(001) PdAg2 surface (space group I4/mmm), 17.8 Å film by WC → specific surface energy 1.28 J/m²
A15 Cr3Ge, Sb_Ge, 1 in 8 by r²SCAN+rVV10+SOC → substitutional energy 1.52 eV
AuAlSeS (space group Cm) by HSE06 hybrid DFT → Θ_D (elastic) 250.0 K
NbAs2 (space group C2/m), Mo_Nb, 1 in 16 by PET-OMat-S (machine-learned potential) → substitutional energy 0.69 eV
HfTiSi (space group P4/nmm) by PBEsol+DMFT → highest long-lived on-site d-electron moment in the paramagnetic (PM) phase 0.277 μB, largest unscreened (instantaneous) d-shell local moment 1.652 μB, quasiparticle mass enhancement factor m*/m_b 1.218
(010) Pt7Cu5 surface (space group C2/m), 4.0 Å film by MEAM (force field) → specific surface energy 2.10 J/m²
Zr2Se3Te (space group Cm), two-dimensional (2D) nanosheet, 1 layer by r²SCAN+D3(BJ) → ΔE_f -1.35 eV/atom
Mg2PdO4 (space group Imma), neutral Mg vacancy (4-fold site), 56-atom cell by DFT-LDA (remark: doubtful: the moment doesn't fit the electron count, so bands are partly filled on this k-mesh) → total spin magnetic moment of the cell 1.705 μB, max. atomic spin moment m_s 0.326 μB
(100) Ti3Ag surface (space group P4/nmm), 4.3 Å film by EAM (force field) (remark: doubtful: the cell's symmetry or starting geometry may have kept it from a lower structure) → specific surface energy 1.43 J/m²
Pd3CuGa2 (space group P4/mmm) by DFT (PBEsol) → mean atomic volume 13.8 Å³ per atom
(001) TaPt8 surface (space group I4/mmm), 3.9 Å film by HSE06 hybrid DFT → calculated electronic band gap 0.00 eV
(11-20) Cr2GaC surface (space group R3m), 7.1 Å film by DFT (PBEsol) (remark: doubtful: differences from other cells or methods may come from unequal k-meshes, smearings or other settings) → max. atomic spin moment m_s 1.869 μB